| Compound | Case | Method | Remark | Log10 of the uptake rate on Mo(110) over that on Si3N4 (150 °C) | Log10 of the uptake rate on Mo(110) over that on Si3N4 (250 °C) | Log10 of the uptake rate on Mo(110) over that on Si3N4 (350 °C) |
|---|---|---|---|---|---|---|
| bare Mo(110) versus amorphous Si3N4 with 4.3 NH2 and 4.3 NH per nm² | initial uptake of tetrakis(dimethylamido)molybdenum with no inhibitor, precursor at 10 Pa | transition-state theory on rev-vdW-DF2//r2SCAN+rVV10 (no better than guessing on published processes) | this method missed its lab check on sticking probabilities; first steps on ideal surfaces, not a film's selectivity; one patch of a glass that a learned potential made; the reference surface relaxed to a lower form; the slab has a lower form; this approach missed its lab check on selectivity; uptake on Mo(110) may be too high | 7.3 | 7.2 | 7.1 |